Calculated properties

We ran HISS on the (1 0 0) Ag5Pd2La4 surface (P2/m, #10) (22.1 Å thin film) and found that its work function is 3.43 eV.
We ran rVV10+SOC on a two-dimensional structure of VZrSe4 (P2/m, #10) (number of layers: 1) and found that its calculated band gap is 0.00 eV.
We ran GFN1-xTB (tight binding) on SnSi5C6 (R3, #146) and found that its shear modulus (Hill average) is 119.1 GPa, its Young's modulus (Hill average) is 296.2 GPa, its elastic constant C11 is 366.8 GPa and its elastic constant C12 is 121.2 GPa.
We ran r2SCAN on a neutral selenium vacancy defect (site 1 of 4) in a sheet of Mo3S2Se4 (simulation box of 27 atoms) (remark: doubtful) and found that its electron affinity is 4.48 eV.
We ran PBEsol+DMFT on V2Ta2C3 (C2/m, #12) and found that its largest lasting moment of a d shell in the paramagnet is 0.155 μB, its largest instantaneous moment of a d shell is 1.762 μB and its mass enhancement of the quasiparticles is 1.160.
When the (1 0 1) Tl2Pd surface (I4/mcm, #140) (8.7 Å thin film) is calculated with HSE06 (remark: doubtful: it includes the strain energy of another functional's geometry), the surface energy is 0.50 J/m².
When InTi3 (Pm-3m, #221) is calculated with r²SCAN+SOC, the density of states within about 0.4 eV of the Fermi level is 1.230 states/eV per atom.
We ran r2SCAN on a substitutional zinc impurity at the indium site in InAu2Mg3 (Pmc21, #26) (substituted fraction x = 1/4) and found that its lattice constant a is 4.464 Å, its lattice constant b is 8.611 Å, its lattice constant c is 5.946 Å, its mean distance from the doped site to its 13 nearest neighbours is 3.079 Å and its change in volume per atom is -2.974 %.
When MgK2H4 (I4/mmm, #139) is calculated with r²SCAN+rVV10, the calculated band gap is 3.95 eV.
We ran PBEsol on NiV (Pmma, #51) and found that its density of states within about 0.4 eV of the Fermi level is 1.148 states/eV per atom, its largest spin moment on one atom is 0.001 μB and its spin polarisation near the Fermi level is -1.17 %.
When the (0 1 0) Mn6V5Si surface (Cmmm, #65) (18.0 Å thin film) is calculated with r2SCAN (remark: doubtful), the magnetic moment is 0.49 μB per atom.
We ran r2SCAN on ZrHf2CN2 (Immm, #71) and found that its lattice constant a is 3.241 Å, its lattice constant b is 4.578 Å, its lattice constant c is 9.758 Å, its density is 11.20 g/cm³, its mean distance to the nearest neighbour is 2.282 Å and its shortest distance between two atoms is 2.275 Å.